DFT results

| Formula | Space group | System | Method | Remark | Result |
|---|---|---|---|---|---|
| GdAg3 | Pmmn | - | r²SCAN | - | G 21 GPa; elastic modulus (E) 58 GPa |
| ZnInON | Pca21 | - | HSE06 | - | theoretical minimum direct band gap 1.34 eV |
| Y$_{8}$Al$_{7}$VO$_{24}$ | P$\bar{1}$ | - | r²SCAN | the magnetic order is undecided | maximum on-site magnetic moment 1.46 Bohr magnetons; magnetization 0.06 T; lowest energy among non-FM spin configurations, referenced to FM 0.0 meV per magnetic atom |
| PtAg$_{5}$ | P$\bar{3}$m1 | - | r²SCAN | - | theoretical band-gap energy 0.00 eV |
| Ti$_{2}$W$_{2}$C$_{3}$ | R$\bar{3}$m | - | r²SCAN | - | theoretical band-gap energy 0.00 eV |
| ErCuSi | P6$_{3}$/mmc | - | r²SCAN | - | G 65 GPa; elastic modulus (E) 161 GPa |
| LiBeBO3 | P-1 | - | r2SCAN+rVV10 | - | m*$_{DOS}$,e 0.67 m0; DOS effective mass m$_{d}$* for holes 12.14 m0; smallest vertical gap to the next band up among states near the conduction band edge 0.57 eV; minimum directional electron effective mass 0.43 m0; effective electron mass m$_{n}$* in the direction of largest mass 0.97 m0; energy of the lowest opposite-spin conduction state above the conduction band minimum 0.00 eV |
| PuTl$_{7}$ | Fm$\bar{3}$m | - | r²SCAN | - | mass per unit volume 12.10 g/cc; energy above the convex hull of competing phases 24 meV per atom; E$_{coh}$ per atom 2.31 eV/atom; electronic density of states at the Fermi level N(E$_{F}$) 0.84 per eV per atom |
| ordered Ga$_{0.5}$Al$_{0.5}$O | R$\bar{3}$m | - | r2SCAN+rVV10 | - | enthalpy of formation -2.47 eV/atom |
| calcium tin nitride CaSnN₂ | Pna2₁ | - | derived from HSE06, and from the study of doping limits (r2SCAN, against HSE06's band edges) | - | energy span from the hole-doping limit to the electron-doping limit 1.95 eV |
| Ca$_{2}$CoIrO$_{6}$ | P2$_{1}$/c | neutral O-site vacancy | r²SCAN | - | change in total cell magnetization due to one vacancy 0.00 Bohr magnetons |
| chalcopyrite CuAlSe$_{2}$ | - | - | HSE06 | - | enthalpy of formation -0.81 eV/atom |
| AlTaO$_{4}$ | C2/m | (001)-oriented surface | r²SCAN | - | surface energy σ 0.94 J/m² |
| LiMnO$_{2}$ | Pmmn | - | r2SCAN+U | - | incompressibility 116 GPa |
| Ca6ZrO8 | Fm-3m | - | HSE06 | - | atomic volume 14.5 A^3/atom |
| Zr$_{5}$Sb$_{4}$ | P6$_{3}$/mcm | - | r²SCAN | - | formation energy of the most stable exchange antisite pair 3.10 eV |
| Pd$_{2}$Pt | P$\bar{3}$m1 | - | r²SCAN | - | total magnetic moment per atom 0.40 μB per atom |
| Sc4SbTe3 | P63/mmc | - | r²SCAN | - | area-averaged γ of the equilibrium crystal shape (ECS) 0.73 J/m²; Wulff area fraction of the main facet family 44 %; equilibrium morphology flatness 1; elongation of the equilibrium crystal habit 1.24; particle sphericity from the Wulff construction 0.93; formation energy of a 5 nm nanoparticle -1.158 eV/atom |
| Y$_{2}$ZnSe | Cmcm | neutral Se-site vacancy, at the Se-rich extreme | r²SCAN | - | defect formation energy 4.72 eV |
| RhTi7(CO3)16 | P-1 | - | HSE06 | - | theoretical band-gap energy 1.87 eV |
| ScGaTe$_{3}$ | Cmc2$_{1}$ | - | HSE06 | - | theoretical band-gap energy 0.86 eV |
| Sc$_{3}$Ag$_{4}$Al$_{4}$ | Immm | (110)-oriented surface | r²SCAN | - | WF 3.91 eV |
| KBiW$_{2}$O$_{8}$ | C2/c | - | the study of doping limits (r2SCAN, against HSE06's band edges) | - | p-type dopability limit above the valence band edge 1.07 eV |
| Li$_{4}$Sc$_{2}$O$_{5}$ | R3m | - | r²SCAN | - | G 57 GPa; elastic modulus (E) 145 GPa |